## Li3UO4 (I4/mmm)
PBEsol+U results
largest spin moment on one atom: 0.813 μB

## Zr4InN3 (P6_3/mmc), neutral Zr-site vacancy (V_Zr) (3-fold site), cell size N_atoms = 48
r2SCAN meta-GGA results
mean outward shift of the defect site's first shell of neighbours: 0.070 Å
largest shift of a host atom: 0.097 Å

## Sc4Ru3Rh (Fmmm)
DFT (PBEsol) results
density of states within about 0.4 eV of the Fermi level: 0.694 states/eV per atom

## HfTiN2 (I41/amd), neutral Ti vacancy, 32-atom cell
DFT (PBEsol) results
reflectance at 589 nm: 44.55 %
refractive index at 589 nm: 0.832
extinction coefficient at 589 nm: 1.626
refractive index at 193 nm: 2.364
extinction coefficient at 193 nm: 1.699

## Ga-III (I4/mmm), (110) surface, 6.0 Å film
r2SCAN+rVV10 results
remark: doubtful
density of states within about 0.2 eV of the Fermi level: 0.400 states/eV per atom

## ordered CdS0.25Se0.5Te0.25 (Pma2), Al at the Cd position (Al_Cd) (next to 1 S, 1 Se and 2 Te), 1 out of 16
r2SCAN meta-GGA results
substitution energy: 0.4 eV

## Cu4As (I4/m)
N12 results
lowest optical phonon at the zone centre (negative if imaginary): 109.8 cm⁻¹

## Al7P4As3 (R3)
PET-MAD-S 1.6 (machine-learned potential) results
volume: 22 Å³/atom

## IrRhZnSn (F-43m)
MACE-MPA-0 (machine-learned potential) results
bulk modulus: 181 GPa

## AuZn2Ga (P4/mmm), (110) slab, 12.3 Å slab
r2SCAN meta-GGA results
surface energy: 0.5 J/m2

## SnSe (I4/mmm), Br substituting for Se, 1 in 18
r2SCAN meta-GGA results
lattice constant a: 4.259 Å
lattice constant c: 13.00 Å
mean distance from the doped site to its 5 nearest neighbours: 3.141 Å
change in volume per atom: -0.863 %

## Cu4Zn3Al2 (P-3m1), (10-10) surface, 14.3 Å film
DFT-LDA results
remark: doubtful: the cells may differ in a second way, such as a distortion that only some of them made, so their differences needn't come from the stated change
work function: 4.5 eV

## RuRh2Ga3 (P4/mmm)
HSE06 hybrid DFT results
computed band gap: 0.0 eV

## LaAgSeTe (P2_1/c), Co at the Ag position (Co_Ag), 12.5% Co doping
HSE06 hybrid DFT results
computed widest gap near the Fermi level: 1.087 eV
computed gap between filled and empty levels: 1.087 eV
net spin moment of the cell: 2 μB
largest spin moment on one atom: 1.945 μB

## TiVW (P4/nmm), (100) slab, 9.3 Å slab
DFT-LDA results
density of states within about 0.2 eV of the Fermi level: 1.168 states/eV per atom

## Ti5ZnSb2 (I4/mcm)
DFT (PBEsol) results
elastic constant C33: 215.1 GPa
elastic constant C44: 53.77 GPa
Poisson's ratio (Hill average): 0.271
longitudinal speed of sound in a polycrystal: 5.776 km/s
transverse speed of sound in a polycrystal: 3.236 km/s
elastic Debye temperature: 416.2 K

## Ag2PdF4 (P21/c)
DFT (PBEsol) results
volume: 14 Å³/atom

## BaMgH4 (Cmcm), (110) slab, 3.9 Å slab
r2SCAN+SOC results
electron affinity: 1.4 eV

## zirconium triselenide (ZrSe3) (P2_1/m), Si at the Se position (Si_Se) (site 2 of 3), 1 out of 24
HSE06 hybrid DFT results
computed gap between filled and empty levels: 0.000 eV

## Cd5ZnS4Se2 (P1)
DFT-LDA results
computed widest gap near the Fermi level: 0.655 eV
computed gap between filled and empty levels: 0.655 eV

## In7FeSe8 (Pm), middle dopant pair
BEEF-vdW results
remark: doubtful: it includes the strain energy of another functional's geometry
interaction energy of the pair (negative for attraction): -0.065 eV

## Ba4Se3Te (Pmmm)
DFT (PBEsol) results
shear modulus (Hill average): 21.34 GPa
Young's modulus (Hill average): 53.89 GPa
Poisson's ratio (Hill average): 0.263
longitudinal speed of sound in a polycrystal: 3.595 km/s
transverse speed of sound in a polycrystal: 2.039 km/s
elastic Debye temperature: 202.6 K

## KTlTeSe4 (Cm), neutral Te antisite on the Se site (Te_Se) (site 2 of 2), 28-atom host supercell, chemical potentials taken from the elemental phases
optB88-vdW results
remark: doubtful: it includes the strain energy of another functional's geometry
formation energy: 0.2 eV

## TaFe4Rh (F-43m), Ni at the Fe position (Ni_Fe), 1 out of 16
PET-OMat-S (machine-learned potential) results
substitution energy: 0.0 eV